First-principles data

1. Cl<sub>2</sub>CuO<sub>2</sub>Sr<sub>2</sub> (I4/mmm, #139): r2SCAN+rVV10 cohesive energy 4.79 eV per atom
2. Al<sub>2</sub>MgO<sub>4</sub> spinel (Fd-3m, #227): r2SCAN cohesive energy 6.15 eV per atom; vs observed: cohesive energy 6.101 eV per atom
3. CsCdAuS2 (Cmme): r2SCAN cohesive energy 3.09 eV per atom
4. I<sub>2</sub>O<sub>6</sub>Pd (Pbca, #61): r2SCAN+rVV10 cohesive energy 3.07 eV per atom
5. orthorhombic IrV: r2SCAN cohesive energy 6.50 eV per atom
6. alpha-CNb<sub>2</sub> (Pnma, #62): r2SCAN cohesive energy 7.40 eV per atom; vs observed: CNb2 (hexagonal, P63/mmc): cohesive energy 8.1 eV per atom (atomization energy from thermochemical data at 298 K)
7. β-GaLiO<sub>2</sub>: r2SCAN cohesive energy 4.71 eV per atom
8. Nb3Br8 (R-3m): r2SCAN+rVV10 cohesive energy 4.05 eV per atom
9. As<sub>2</sub>Br<sub>3</sub>Cd<sub>4</sub> (Pa-3, #205): r2SCAN+rVV10 cohesive energy 2.38 eV per atom
10. Heusler AlPd<sub>2</sub>Zr (Fm-3m, #225), using the r²SCAN-relaxed structure: RPA cohesive energy 4.91 eV per atom
11. rock-salt YS (Fm-3m): r2SCAN cohesive energy 5.80 eV per atom
12. Au<sub>2</sub>Hf (I4/mmm, #139): r2SCAN cohesive energy 5.00 eV per atom